{"formula": "orthorhombic InBiBa2S5", "sg": "Cmc2_1", "observed": "band gap 1.55 eV", "xc": "SG4", "calculated band gap [eV]": 1.41}
{"formula": "rhombohedral Mg3RbCs2H9", "sg": "R-3m", "xc": "GGA-PBEsol", "volume [Å³ per atom]": 15.6}
{"formula": "L12 Pt3Ni", "sg": "Pm-3m", "case": "+4.5% shear strain between [110] and [001]", "xc": "GGA-PBEsol", "lowest optical phonon at the zone centre (negative if imaginary) [cm⁻¹]": 115.6}
{"formula": "ilmenite-type SnMgO3", "sg": "R-3", "xc": "vdW-DF2", "volume [Å³ per atom]": 12.1}
{"formula": "rhombohedral Ge2BiSbTe5", "sg": "R3m", "xc": "DFT-LDA", "lowest optical phonon at the zone centre (negative if imaginary) [cm⁻¹]": 28.60}
{"formula": "tetragonal Ga4BAs5", "sg": "I-4", "xc": "r²SCAN", "volume [Å³ per atom]": 20.6}
{"formula": "tetragonal ordered MgS0.2Te0.8", "sg": "I-4m2", "xc": "DFT-LDA", "remark": "doubtful: it includes the strain energy of another functional's geometry", "energy of formation [eV per atom]": -0.95}
{"formula": "Li3BrICl", "sg": "Cc", "case": "+1.5% biaxial strain in the (100) plane, other dimensions held", "xc": "PET-OMAD-S (machine-learned potential)", "energy relative to the unstrained cell [meV/atom]": 1.588, "mean in-plane stress, positive in tension [GPa]": 0.652}
{"formula": "half-Heusler MgNaP", "xc": "r2SCAN0", "calculated smallest direct gap [eV]": 3.376}
{"formula": "YScCd", "sg": "I4mm", "xc": "GGA-PBEsol", "density of states within about 0.2 eV of the Fermi level [states/eV per atom]": 1.713, "mean Fermi velocity [10⁵ m/s]": 1.824, "shear modulus (Hill average) [GPa]": 18.89, "Young's modulus (Hill average) [GPa]": 50.90, "elastic constant C11 [GPa]": 73.86, "elastic constant C12 [GPa]": 35.48}
{"formula": "MgHf3O4", "sg": "Pm-3m", "xc": "HISS", "calculated band gap [eV]": 0.00}
{"formula": "monoclinic ordered AuGaSe1.5S0.5", "sg": "Cm", "xc": "r2SCAN+D3(BJ)", "energy of formation [eV per atom]": -0.41}
{"formula": "orthorhombic NbP", "sg": "Pnma", "xc": "PBEsol+DMFT", "largest lasting moment of a d shell in the paramagnet [μB]": 0.082, "largest instantaneous moment of a d shell [μB]": 1.722, "mass enhancement of the quasiparticles": 1.096}
{"formula": "hexagonal RuTiAs", "sg": "P-62m", "xc": "PET-OMat-S (machine-learned potential)", "lowest optical phonon at the zone centre (negative if imaginary) [cm⁻¹]": -31.81}
{"formula": "tetragonal AuBaSiGe2", "sg": "I4mm", "xc": "MACE-MPA-0 (machine-learned potential)", "remark": "without LO-TO splitting", "top optical phonon [cm⁻¹]": 258}
{"formula": "ScInSe2", "sg": "P63/mmc", "xc": "HSE", "elastic Debye temperature [K]": 253.9}
{"formula": "YScIn2N4", "sg": "P2/m", "xc": "GGA-PBEsol", "remark": "without LO-TO splitting", "top optical phonon [cm⁻¹]": 591}
{"formula": "monoclinic ordered BeHg2Te2.5Se0.5", "sg": "Cm", "xc": "r²SCAN", "calculated band gap [eV]": 0.50}
{"formula": "orthorhombic NbTaGe", "sg": "Fmmm", "case": "-2% uniaxial strain along [001]", "xc": "r²SCAN", "lattice constant a [Å]": 5.330, "lattice constant b [Å]": 8.772, "lattice constant c [Å]": 8.598, "density [g/cm³]": 11.45, "mean distance to the nearest neighbour [Å]": 2.661, "shortest distance from Ta to its first shell of neighbours [Å]": 2.677}
{"formula": "tetragonal ordered Pd4Te0.5S0.5", "sg": "P-4", "xc": "DFT-LDA", "calculated band gap [eV]": 0.00}
{"formula": "cubic AlRu2Si", "sg": "Fm-3m", "xc": "SevenNet-l3i5 (machine-learned potential)", "energy of formation [eV per atom]": -0.72}
{"formula": "triclinic LuAsSSe3", "sg": "P1", "xc": "GGA-PBEsol", "density [g/cm³]": 6.292, "mean distance to the nearest neighbour [Å]": 2.429, "lattice constant a [Å]": 5.598, "lattice constant b [Å]": 5.628, "lattice constant c [Å]": 5.640, "mean distance from the Lu site to its 4 nearest neighbours [Å]": 2.879}
{"formula": "monoclinic MoV2Te6", "sg": "C2/m", "case": "-2.25% uniaxial strain along [010]", "xc": "r2SCAN+D3(BJ)", "volume [Å³ per atom]": 24.8}
{"formula": "triclinic Bi2Mg3CaN6", "sg": "P1", "xc": "HLE17", "calculated smallest direct gap [eV]": 1.016}
{"formula": "monoclinic Ag2CuK3C6", "sg": "C2/m", "xc": "r²SCAN", "static permittivity": 5.6}
{"formula": "tetragonal ordered Sn0.25Si0.75", "sg": "P-4m2", "xc": "r²SCAN", "remark": "without LO-TO splitting", "top optical phonon [cm⁻¹]": 458}
{"formula": "Sc2C", "sg": "P-3m1", "case": "+1% biaxial strain in the (0001) plane, other dimensions held", "xc": "r²SCAN", "lowest optical phonon at the zone centre (negative if imaginary) [cm⁻¹]": 200.8}
{"formula": "monoclinic RbHS", "sg": "P2_1/m", "case": "+0.75% biaxial strain in the (010) plane", "xc": "r²SCAN", "volume [Å³ per atom]": 26.8}
{"formula": "orthorhombic AgScBaTe2Se", "sg": "Cmcm", "xc": "r2SCAN+D3(BJ)-ATM", "hole mass (harmonic mean over directions) [m_e]": 0.330, "energy of mixing from BaScAgSe3 and BaScAgTe3 in the Cmcm structure [meV/atom]": -0.243}
{"formula": "tetragonal Hg2Au4YLa5", "sg": "I4mm", "xc": "PET-OMat-S (machine-learned potential)", "volume [Å³ per atom]": 27.4}
{"formula": "hexagonal AlNbTi", "sg": "P6_3/mmc", "case": "+1.2% shear strain between [11-20] and [1-100]", "xc": "OFR2", "density of states within about 0.2 eV of the Fermi level [states/eV per atom]": 0.446, "energy relative to the unstrained cell [meV/atom]": 0.630, "shear stress [GPa]": 0.998}
{"formula": "hexagonal PdLi5", "sg": "P-62m", "case": "on the lattice of Mg5Pd", "xc": "PET-MAD-S 1.6 (machine-learned potential)", "lowest optical phonon at the zone centre (negative if imaginary) [cm⁻¹]": 68.44}